Q: What does ωB97M-V/SMD//B3LYP-D4 give for the aqueous oxidation of the Ge-Ge bond of Ge(OGeH3)(GeH3)2-GeH3 (a cluster model of germanium under its native oxide) by HO2⁻ (3 further explicit waters, etchant at 1 mol/L, multistep oxidation) (remark: this method missed its lab check; no saddle was found, so a constrained structure stands in for it)?
A: The electronic energy of the first saddle point (Ge–O bond formation) measured from the separated reactants is -31.9 kJ mol⁻¹.

Q: What does ωB97M-V/SMD//B3LYP-D4 give for the reaction of the HF₂⁻ anion with SiH₂(GeH₃)–OH (model compound for SiGe) that cleaves the Si–O linkage in water (3 further explicit waters, etchant at 1 mol/L, associative path) (remark: this method missed its lab check; no saddle was found, so a constrained structure stands in for it)?
A: The electronic energy of the first saddle point (Si–F bond formation) measured from the separated reactants is -3.3 kJ mol⁻¹ and the E_elec(TS3, Si–O cleavage) − ΣE_elec(isolated reactants) is -30.6 kJ mol⁻¹.

Task: estimate the ωB97M-V/SMD//B3LYP-D4 result for the aqueous cleavage of the Ge-Ge bond of GeH2(GeH3)-GeH3 (a cluster model of germanium) by F⁻ (2 further explicit waters, etchant at 1 mol/L, direct path with no adduct) (remark: this method missed its lab check; no saddle was found, so a constrained structure stands in for it).
Answer: electronic energy of the first transition state relative to the separated reactants (Ge-F forms and Ge-Ge breaks) 77.9 kJ/mol and electronic energy of the second transition state (formation of the Ge–O bond) with respect to the isolated reactants 80.5 kJ mol⁻¹

Q: What does ωB97M-V/SMD//B3LYP-D4 give for the aqueous cleavage of the Si-O bond of Si(OH)3-OGa(OH)2(H2O) (a cluster model of a silicate of Ga) by H3PO4 (3 further explicit waters, etchant at 1 mol/L, associative path) (remark: this method missed its lab check; includes the metal's uptake of water; the metal may hold too few waters; forms with a further bridge, which can be much lower, were left out)?
A: The electronic energy of the first saddle point (Si–O bond formation) measured from the separated reactants is -54.3 kJ mol⁻¹ and the E_el(adduct intermediate) − E_el(separated reactants) is -73.4 kJ mol⁻¹.

Task: estimate the ωB97M-V/SMD//B3LYP-D4 result for the O-O-bond-conserving cleavage of the Si-N bond of Si(NH₂)F₂-N(SiH₃)₂ by anionic HO₂⁻ in water (cluster model of silicon nitride) (3 further explicit waters, etchant at 1 mol/L, associative path) (remark: this method missed its lab check; no saddle was found, so a constrained structure stands in for it).
Answer: electronic energy of the first saddle point (Si–O bond formation) measured from the separated reactants -26.7 kJ mol⁻¹

Q: What does ωB97M-V/SMD//B3LYP-D4 give for the aqueous cleavage of the Si-Ge bond of SiH2(OH)-Ge(SiH3)3 (a cluster model of SiGe) by HF2⁻ (3 further explicit waters, etchant at 1 mol/L, associative path) (remark: this method missed its lab check; no saddle was found, so a constrained structure stands in for it)?
A: The electronic energy of the first saddle point (Si–F bond formation) measured from the separated reactants is -33.8 kJ mol⁻¹.

Task: estimate the ωB97M-V/SMD//B3LYP-D4 result for the aqueous cleavage of the Si-Ge bond of SiH2(GeH3)-GeH3 (a cluster model of SiGe) by HF with H3O⁺ (3 further explicit waters, etchant at 1 mol/L, its parts already together, associative path) (remark: this method missed its lab check; no saddle was found, so a constrained structure stands in for it).
Answer: electronic energy change from the isolated reactants to the first TS (silicon–fluorine bond formation and hydrogen transfer) 40.9 kJ mol⁻¹ and electronic energy of the silicon–germanium bond cleavage transition state (TS2) referenced to the infinitely separated reactants 72.2 kJ mol⁻¹

Task: estimate the ωB97M-V/SMD//B3LYP-D4 result for the aqueous cleavage of the Ge-O bond of Ge(GeH3)3-OGeH3 (a cluster model of germanium's native oxide) by HF with H3O⁺ (3 further explicit waters, etchant at 1 mol/L, its parts already together, associative path) (remark: this method missed its lab check).
Answer: electronic energy change from the isolated reactants to the first TS (germanium–fluorine bond formation and hydrogen transfer) -57.6 kJ mol⁻¹, E_el(adduct intermediate) − E_el(separated reactants) -65.2 kJ mol⁻¹ and electronic energy of the product complex relative to the isolated reactants -70.6 kJ mol⁻¹

Q: What does ωB97M-V/SMD//B3LYP-D4 give for the aqueous cleavage of the Si-N bond of Si(SiH3)(NH2)2-NHSiH3 (a cluster model of silicon-rich nitride) by HF with H3O⁺ (3 further explicit waters, etchant at 1 mol/L, its parts already together, associative path) (remark: this method missed its lab check)?
A: The electronic energy of the first saddle point (Si–O bond formation) measured from the separated reactants is -100.3 kJ mol⁻¹, the electronic energy of INT1 (adduct) relative to the isolated reactants is -127.9 kJ mol⁻¹, the E_el(TS2, 2 H transfers) − E_el(separated reactants) is -113.6 kJ mol⁻¹ and the electronic energy of the third transition state relative to the separated reactants (Si-F forms and 2 H transfers) is -124.6 kJ/mol.

Q: What does ωB97M-V/SMD//B3LYP-D4 give for the aqueous cleavage of the V-O bond of VO(OH)2-OVO(OH)2 (a cluster model of V2O5) by HCl (3 further explicit waters, etchant at 1 mol/L, its parts already together, a path on which the metal first binds the new group) (remark: this method missed its lab check; includes the metal's uptake of water; the metal may hold too few waters; forms with a further bridge, which can be much lower, were left out)?
A: The electronic energy of the first saddle point (V–Cl bond formation) measured from the separated reactants is -22.8 kJ mol⁻¹, the electronic energy of the first intermediate (bond intact, new non-water ligand on the metal) relative to the separated reactants is -65.4 kJ mol⁻¹, the electronic energy of TS2 (H transfer) relative to the separated reactants is -32.1 kJ mol⁻¹, the E_el(INT2) − E_el(separated reactants) with the bond intact and a new non-H2O ligand on the metal is -48.5 kJ mol⁻¹ and the E_elec(TS3, V–O cleavage) − ΣE_elec(isolated reactants) is -20.2 kJ mol⁻¹.

Task: estimate the ωB97M-V/SMD//B3LYP-D4 result for Ge–Ge bond breaking in Ge(GeH₃)₂(OH)–GeH₃ by neutral HF accompanied by H₃O⁺ in aqueous medium, a molecular model of germanium (3 further explicit waters, etchant at 1 mol/L, its parts already together, associative path) (remark: this method missed its lab check; a structure keeps a stray imaginary mode).
Answer: electronic energy change from the isolated reactants to the first TS (germanium–fluorine bond formation and hydrogen transfer) -52.2 kJ mol⁻¹